Simulation summary

tetragonal ScGaAlN3 (I4mm), ε_[110] = +3%, uniaxial | MACE-MPA-0 (machine-learned potential) | E(ε) − E(0) 5.337 meV/atom | stress along the uniaxial loading direction (positive for tension) 5.518 GPa
HfSnGe4Si2O16 (C2/m) | mBJ | effective mass of electrons 0.38 m_0
CoCu3 (R-3m), -3% biaxial strain in the (11-20) plane | PBEsol | volume 10.7 Å³/atom
trigonal KRbAl2Ge2O8 (P3), (0001) plane strained biaxially by +2% | SevenNet-0 (machine-learned potential) | volume 16.9 Å³/atom
wurtzite MgO (P63mc) | PBE (remark: doubtful: it includes the strain energy of another functional's geometry) | total energy with respect to the NaCl-type structure 70.31 meV/atom
rhombohedral FeCoSi4 (R-3m), ε_[1-100] = +2.4%, uniaxial | PBEsol | a-axis lattice constant 3.834 Å | length of lattice vector c 18.45 Å | volumetric mass density 4.915 g/cc | mean nearest-neighbor separation 2.314 Å | min. Fe–1NN distance 2.317 Å | maximum distance from Fe to its first-shell neighbors 2.326 Å
hexagonal SiPb (P6_3mc) | PBE | formation energy 0.44 eV per atom
hexagonal caesium chromium triiodide (CsCrI3) (P6_3/mmc) | PBE | maximum site-projected spin moment 4.093 μB [expt.: CsCrI3 (β, Pbcn): ordered moment 3.16 μB (for Cr, 1.2 K, neutron diffraction)]
NaVS2 (C2/m), +4.5% biaxial strain in the (001) plane, other dimensions held | PBEsol | maximum site-projected spin moment 1.677 μB | E(ε) − E(0) 28.17 meV/atom | average of the two in-plane principal stresses (tension taken as positive) 5.317 GPa
tetragonal titanium orthosilicate (TiSiO4) (I4_1md), 3 GPa | rigid-ion Morse (force field) | volume 9.3 Å³/atom
orthorhombic W2MoO9 (Cmmm), (001) plane strained biaxially by +4.5% | PBEsol | a-axis lattice constant 7.741 Å | b 13.37 Å | length of lattice vector c 3.784 Å | volumetric mass density 5.152 g/cc | mean nearest-neighbor separation 1.932 Å | min. O–1NN distance 1.892 Å
orthorhombic TaNbAsP (Imm2) | PET-OMat-S (machine-learned potential) | volume 16.9 Å³/atom